ScPb2PS6 [Fm-3m] (at 2 GPa) was studied in DFT (PBEsol), where its lattice parameter a equals 9.277 Å, its density ρ equals 5.679 g cm⁻³, its average nearest-neighbour interatomic distance equals 2.441 Å, its distance from scandium to the closest atom in its first coordination shell equals 2.437 Å, its largest Sc–ligand distance in the first coordination shell equals 2.437 Å and its relative volume change equals -2.535 %.
monoclinic WC3O8 [C2] was studied in DFT (PBEsol), where its lattice parameter a equals 5.543 Å, its b equals 6.024 Å, its unit cell dimension c equals 6.669 Å, its density ρ equals 5.189 g cm⁻³, its average nearest-neighbour interatomic distance equals 1.436 Å and its ∠(a, c) of the conventional cell equals 90.89 °.
orthorhombic SnSb (tin antimonide) [Pmna] (-3% equibiaxial strain in (001)) was studied in DFT (PBEsol), where its lattice parameter a equals 5.821 Å, its b equals 11.41 Å, its unit cell dimension c equals 3.231 Å, its density ρ equals 7.446 g cm⁻³, its average nearest-neighbour interatomic distance equals 2.973 Å and its distance from tin to the closest atom in its first coordination shell equals 2.950 Å. Measurements on unstrained SnSb (phase not stated) find a density of 6.94 g/cm³.
Within DFT (PBE), tetragonal Ta3W2C5 [I4/mmm] (-1.6% equibiaxial strain in (001)) is found to have a lattice parameter a of 3.086 Å, a unit cell dimension c of 22.38 Å, a density ρ of 15.12 g cm⁻³, an average nearest-neighbour interatomic distance of 2.183 Å, a distance from tungsten to the closest atom in its first coordination shell of 2.183 Å and a largest W–ligand distance in the first coordination shell of 2.260 Å.
trigonal ScGe2SbTe5 [P3m1] (-1.5% equibiaxial strain in (0001)) was studied in rev-vdW-DF2, where its lattice parameter a equals 4.150 Å, its unit cell dimension c equals 17.27 Å, its density ρ equals 6.123 g cm⁻³, its average nearest-neighbour interatomic distance equals 2.916 Å, its distance from tellurium to the closest atom in its first coordination shell equals 2.874 Å and its largest Te–ligand distance in the first coordination shell equals 3.256 Å.
tetragonal NdTlV2O8 [P4/nnc] was studied in PBE+U, where its lattice parameter a equals 5.607 Å and its unit cell dimension c equals 9.711 Å.
tetragonal Ca2ScVO6 [I4/m] was studied in DFT (PBEsol), where its lattice parameter a equals 5.380 Å, its unit cell dimension c equals 7.837 Å, its density ρ equals 3.984 g cm⁻³ and its average nearest-neighbour interatomic distance equals 1.996 Å.
Within DFT (PBE), trigonal CdMn3Se4 [P3m1] is found to have a lattice parameter a of 4.254 Å, a unit cell dimension c of 13.72 Å, a density ρ of 4.581 g cm⁻³, an average nearest-neighbour interatomic distance of 2.574 Å, a distance from selenium to the closest atom in its first coordination shell of 2.545 Å and a largest Se–ligand distance in the first coordination shell of 2.681 Å.
Within DFT (LDA), hexagonal InAl3C3 [P-6m2] (+1% [0001] uniaxial strain) is found to have a lattice parameter a of 3.372 Å, a unit cell dimension c of 9.447 Å, a density ρ of 4.138 g cm⁻³, an average nearest-neighbour interatomic distance of 2.003 Å, a distance from carbon to the closest atom in its first coordination shell of 1.947 Å and a largest C–ligand distance in the first coordination shell of 2.137 Å.
Within DFT (PBE), Sn3Si2GeO12 [P1] is found to have a lattice parameter a of 5.172 Å, a b of 5.916 Å, a unit cell dimension c of 9.449 Å, a density ρ of 3.889 g cm⁻³ and an average nearest-neighbour interatomic distance of 1.754 Å.
rutile nickelous fluoride (+2.4% equibiaxial strain in (001)) was studied in DFT (PBEsol), where its lattice parameter a equals 4.748 Å, its unit cell dimension c equals 2.977 Å, its density ρ equals 4.784 g cm⁻³, its average nearest-neighbour interatomic distance equals 1.999 Å, its distance from nickel to the closest atom in its first coordination shell equals 1.999 Å and its largest Ni–ligand distance in the first coordination shell equals 2.023 Å. When unstrained NiF2 (P42/mnm) is measured, the density is 4.72 g/cm³ (pycnometry in benzene). When unstrained NiF2 (rutile, P42/mnm) is measured, a = 4.65, c = 3.083 Å.
tetragonal LaMnGa2 [P4/mmm] (+1.2% equibiaxial strain in (001)) was studied in DFT (PBEsol), where its lattice parameter a equals 3.321 Å, its unit cell dimension c equals 6.955 Å, its density ρ equals 7.215 g cm⁻³, its average nearest-neighbour interatomic distance equals 2.786 Å, its distance from manganese to the closest atom in its first coordination shell equals 2.691 Å and its largest Mn–ligand distance in the first coordination shell equals 2.691 Å.
Within DFT (PBE), rhombohedral Li16Sb2N8O [R-3] (at 3 GPa) is found to have a lattice parameter a of 5.943 Å, a unit cell dimension c of 25.26 Å, a density ρ of 3.112 g cm⁻³, an average nearest-neighbour interatomic distance of 1.996 Å, a distance from antimony to the closest atom in its first coordination shell of 2.020 Å and a largest Sb–ligand distance in the first coordination shell of 2.022 Å.
Within DFT (PBEsol), CuCrS2 [R-3m] (-3% uniaxial strain along [0001]) is found to have a lattice parameter a of 3.521 Å, a unit cell dimension c of 19.68 Å, a density ρ of 4.236 g cm⁻³, an average nearest-neighbour interatomic distance of 2.153 Å, a distance from sulfur to the closest atom in its first coordination shell of 2.085 Å and a largest S–ligand distance in the first coordination shell of 2.358 Å. In experiments on unstrained CuCrS2 (rhombohedral, R-3m), a = 3.482, c = 18.686 Å.
AgSbOTe [P3m1] (at 4 GPa) was studied in PBE+D3(BJ), where its lattice parameter a equals 3.348 Å, its unit cell dimension c equals 24.28 Å, its density ρ equals 7.891 g cm⁻³, its average nearest-neighbour interatomic distance equals 2.429 Å, its distance from silver to the closest atom in its first coordination shell equals 2.306 Å and its largest Ag–ligand distance in the first coordination shell equals 2.906 Å.
Within DFT (PBE), orthorhombic CuCo2Ge2 [Pmma] (-1.6% equibiaxial strain in (100)) is found to have a lattice parameter a of 5.073 Å, a b of 3.813 Å, a unit cell dimension c of 6.571 Å, a density ρ of 8.535 g cm⁻³, an average nearest-neighbour interatomic distance of 2.392 Å and a distance from germanium to the closest atom in its first coordination shell of 2.341 Å.
tetragonal La3Ti2N3O4 [I-4m2] (at 12 GPa) was studied in DFT (PBEsol), where its lattice parameter a equals 3.830 Å, its unit cell dimension c equals 20.11 Å, its density ρ equals 6.962 g cm⁻³, its average nearest-neighbour interatomic distance equals 2.090 Å, its distance from nitrogen to the closest atom in its first coordination shell equals 1.890 Å and its largest N–ligand distance in the first coordination shell equals 1.919 Å.
Within DFT (PBE), monoclinic InScO3 [C2/m] (+3% equibiaxial strain in (010)) is found to have a lattice parameter a of 12.46 Å, a b of 3.195 Å, a unit cell dimension c of 7.109 Å, a density ρ of 5.070 g cm⁻³, an average nearest-neighbour interatomic distance of 2.103 Å and a distance from scandium to the closest atom in its first coordination shell of 2.051 Å.
orthorhombic PtNiGe2 [Pmc21] (-1.2% equibiaxial strain in (001)) was studied in DFT (PBE), where its lattice parameter a equals 3.564 Å, its b equals 6.001 Å, its unit cell dimension c equals 5.669 Å, its density ρ equals 10.93 g cm⁻³, its average nearest-neighbour interatomic distance equals 2.423 Å and its distance from nickel to the closest atom in its first coordination shell equals 2.405 Å.
tetragonal InGaAl2N4 [P-42m] (+0.5% equibiaxial strain in (001)) was studied in DFT (PBEsol), where its lattice parameter a equals 4.585 Å, its unit cell dimension c equals 4.519 Å, its density ρ equals 5.149 g cm⁻³, its average nearest-neighbour interatomic distance equals 1.947 Å, its distance from aluminum to the closest atom in its first coordination shell equals 1.916 Å and its largest Al–ligand distance in the first coordination shell equals 1.916 Å.
Within DFT (r2SCAN), trigonal CdHgZn2S4 [P3m1] (+2% equibiaxial strain in (0001)) is found to have a lattice parameter a of 4.049 Å, a unit cell dimension c of 26.05 Å, a density ρ of 5.135 g cm⁻³, an average nearest-neighbour interatomic distance of 2.412 Å, a distance from cadmium to the closest atom in its first coordination shell of 2.520 Å and a largest Cd–ligand distance in the first coordination shell of 2.545 Å.
Within PBE+U, EuPdZn [Pnma] is found to have a lattice parameter a of 7.440 Å, a b of 4.562 Å and a unit cell dimension c of 7.859 Å.
Within DFT (PBEsol), monoclinic YScGa2O6 [P21/c] (-1% equibiaxial strain in (001)) is found to have a lattice parameter a of 5.253 Å, a b of 5.239 Å, a unit cell dimension c of 9.788 Å, a density ρ of 5.310 g cm⁻³, an average nearest-neighbour interatomic distance of 1.903 Å and a distance from oxygen to the closest atom in its first coordination shell of 1.830 Å.
trigonal Sc2YN3 [P-3m1] was studied in DFT (PBEsol), where its lattice parameter a equals 3.256 Å, its unit cell dimension c equals 7.974 Å, its density ρ equals 5.008 g cm⁻³, its average nearest-neighbour interatomic distance equals 2.287 Å, its distance from yttrium to the closest atom in its first coordination shell equals 2.366 Å and its largest Y–ligand distance in the first coordination shell equals 2.366 Å.